Computed values

r2SCAN predicts that orthorhombic Al4NP2Sb (space group Pmm2) has an electronic DOS in a window of about ±0.2 eV centered on the Fermi energy of 0.058 states/eV per atom.

vdW-DF2 gives trigonal Fe7Mn3 (space group P3m1) (remark: doubtful: the cells may be in different spin or electronic states, so their differences needn't come from the stated change) an electronic DOS in a window of about ±0.2 eV centered on the Fermi energy of 1.436 states/eV per atom.

PBEsol predicts that Hg2SSe (space group I41/amd) has an electronic DOS in a window of about ±0.2 eV centered on the Fermi energy of 0.486 states/eV per atom.

optB88-vdW gives orthorhombic Zr2Ti2Zn (space group Cmmm) an electronic DOS in a window of about ±0.2 eV centered on the Fermi energy of 1.258 states/eV per atom.